{"compound": "TiS2", "space_group": "R3m", "method": "rVV10", "near-Fermi-level density of states (DOS, window half-width ≈ 0.2 eV) [states/eV per atom]": 0.736, "avg. Fermi velocity v_F [10⁵ m/s]": 1.233}